Simulation summary

With DD-PBE0 on HSE06 geometries, we obtain for an Ag interstitial in alpha-gallium(III) nitride (charge +2, spin 1/2, about Cs symmetry, nucleus: Ga with 4 N at 1.85 to 2.11 Å, 1 Ag at 2.35 Å and 3 Ga at 2.58 to 2.67 Å, part of the defect, 3.54 Å from the atom with the most spin) a C$_{Q}$(⁶⁹Ga) of -40.8 MHz and a spin density integrated over the atom's Voronoi cell of 0.001 electrons.
Calculations on HCl on η2-CuAl(001), Al/Cu termination, axes chosen so that b < c < a with rev-vdW-DF2 (remark: this method missed its lab check on binding energies) yield a G$_{ads}$ (harmonic), 10 Pa, 200 °C of 0.65 eV, a G$_{ads}$ (harmonic), 10 Pa, 300 °C of 0.85 eV and a G$_{ads}$ (harmonic), 10 Pa, 400 °C of 1.05 eV.
With RPBE//rev-vdW-DF2, we obtain for HCHO adsorbed on Ru(0001) precovered with 1.9 chd per nm² (1.59 nm² cell, chd: 1,3-cyclohexadiene) (remark: the same calculation in rev-vdW-DF2 missed its lab check on clean surfaces; the clean surface's cell may differ in width) a weakening of adsorption relative to the clean surface (positive if weaker) of 0.08 eV.
Calculations on the gas-phase dissociation Htriaz → (CH3)2CHNNNH + iPr (parent molecule: 1,3-diisopropyltriazene) with CCSD(T)//ωB97X-D3(BJ) (remark: not checked against measurements) yield a bond cleavage energy at 0 K of 3.33 eV.